DFT results

Q: What does HSE06-D3(BJ)//r2SCAN+rVV10 give for the reaction AsH2* → AsH* + H* (decomposition of an adsorbed fragment; the group's H moves to a surface Si atom that is two bonds from its site, and its As atom bonds to a surface Si atom that is two bonds from its site) at the two atoms of one dimer (Si-AsH2 and Si-H) on Si(001)-(2×1) with no spectator adsorbates around the reaction site (in-plane supercell area 2.36 nm²) (remark: r2SCAN+rVV10 missed its lab check on barriers; a bare dimer is flat rather than buckled in some state; a spin crossing wasn't calculated; its electronic state is in doubt)?
A: The activation energy of the reverse reaction is 1.42 eV.

Task: estimate the r2SCAN result for a •As≡Ga3 center near the interface of HfO2 on GaAs(110) (1.2 Å into the GaAs from interface 2, the lower (110) face of GaAs against HfO2, total charge +1, reaction: As-H + H in a bond of the channel → bare As + H2) (remark: one path at one site in one model; the bonds that change differ from those named; the H2 is bound to the site; the end is hardly a minimum; the products have a lower arrangement; a lower spin state wasn't relaxed; not checked against measurements).
Answer: reverse reaction barrier 0.05 eV and reaction energy 1.62 eV

Q: What does HISS give for an O vacancy near the interface of amorphous HfO2 on amorphous InGa3Zn2O8 (6.3 Å into the amorphous InGa3Zn2O8 from interface 1, total charge 0, reaction: the O vacancy + H2 → 2 H on its cations) (remark: one path at one site in one model; an end point may not be fully relaxed; not checked against measurements)?
A: The reverse reaction barrier is 1.65 eV.

Q: What does r2SCAN+rVV10 give for a-ZrO2/a-Al2O3 interface with a nearby oxygen vacancy (0.1 Å into the amorphous Al2O3 from interface 1, total charge 0, reaction: the O vacancy + H2 → 2 H on its cations) (remark: one path at one site in one model; the H2 is bound to the site; a doubtful saddle; no saddle lies above both ends; not checked against measurements)?
A: The reverse reaction barrier is 1.36 eV.

Task: estimate the ωB97M-V//r2SCAN+rVV10 with a CCSD(T) cluster correction result for the etch step (*O)3SiF + CF3(g) → (*O)2SiF• + *OCF3 (CF3• breaking the Si-O back bond, from the O side) on α-cristobalite SiO2(101) with 4.9 F per nm² (1.63 nm² cell) (remark: this method missed its lab check on barriers; other bonds change too; semilocal DFT tends to lower or remove radicals' barriers).
Answer: activation energy of the reverse reaction 2.75 eV

Task: estimate the r2SCAN result for regular Si–Si bond near the Si(001)/SiO2 interface (0.2 Å into the amorphous SiO2 from interface 2, total charge 0, reaction: Si-Si + HCl → Si-Cl + H-Si) (remark: one path at one site in one model; an end point may not be fully relaxed; more than one step, with one saddle converged; the path dips below its end; not checked against measurements).
Answer: reverse reaction barrier 0.86 eV

Task: estimate the HSE06-D3(BJ)//r2SCAN+rVV10 result for the reaction O-H* + O-SiH2(NHtBu)* → (O)2SiH2* + tBuNH2 (later ligand exchange; following O-H* + SiH2(NHtBu)2 → O-SiH2(NHtBu)* + tBuNH2; the grafted Si is bonded to one O of the surface) on hydroxylated α-Al2O3 substrate, (0001) face, bridging OH site density 15.3 nm⁻² (in-plane supercell area 1.37 nm²) (remark: r2SCAN+rVV10 missed its lab check on barriers; a higher saddle may lie on the way; the by-product is still bonded).
Answer: Ea,rev (from adsorbed products) 0.32 eV

Task: estimate the r2SCAN+rVV10 result for the etch step (*C)SiH3 + H(g) → *C• + SiH4(g) (H• breaking the last Si-C back bond, from the Si side; once the site has reacted with 2 H2) on 4H-SiC(0001) slab whose top-layer Si atoms are each capped with a single H (A_cell = 0.98 nm²) (remark: this method missed its lab check on barriers; a lower path may exist; may include the relief of strain in an etched pit; on the hexagonally stacked one of this polytype's two terraces; other bonds change too; semilocal DFT tends to lower or remove radicals' barriers).
Answer: ΔE‡_rev (from an intermediate) 2.38 eV

Task: estimate the r2SCAN+rVV10 result for the etch step *Hf + *OH + HI(g) → *Hf-I + H2O(g) (HI turning OH into H2O) on aminated m-HfO2(001) with 3.8 bridging NH2 and 3.8 bridging OH per nm² (1.06 nm² slab cell) (remark: not checked against measurements; other bonds change too; the surface is metastable, as it has a lower form).
Answer: reverse activation barrier relative to the adsorbed products 1.29 eV and highest overall barrier between any state and a later state, with the desorption step counted 2.40 eV

Task: estimate the RPBE//r2SCAN+rVV10 result for the reaction Ge2H6(g) → GeH3* + GeH3* (dissociative adsorption) at the two atoms of one dimer (bare Ge and bare Ge) on (001)-(2×1) surface of Si0.75Ge0.25 strained to silicon (−1.0%), hydrogen-terminated away from the reaction site (in-plane supercell area 2.36 nm²) (remark: r2SCAN+rVV10 missed its lab check on barriers; one random arrangement of the alloy; other bonds change too; the product isn't quite the equation's).
Answer: activation energy of the reverse reaction 0.83 eV

Q: What does HISS give for a vacant oxygen site near the boundary between (11-20)-oriented ZnO and its amorphous Al2O3 overlayer (5.5 Å into the ZnO from interface 1, total charge +1, reaction: H in the O vacancy → the vacancy + H on a nearby anion) (remark: one path at one site in one model; the products have a lower arrangement; not checked against measurements)?
A: The reverse reaction barrier is 1.16 eV and the reaction energy is 1.13 eV.

Q: What does ωB97M-V//r2SCAN+rVV10 give for the reaction GeH4(g) + Cl* → GeH3* + HCl(g) (exchange with a surface group; the two bonds swap partners) at a surface Ge atom on Cl-covered Ge(110) (1.36 nm² cell) (remark: not checked against measurements; a state may be no true minimum; includes the strain of a crowded layer)?
A: The Ea,rev (from adsorbed products) is 0.44 eV.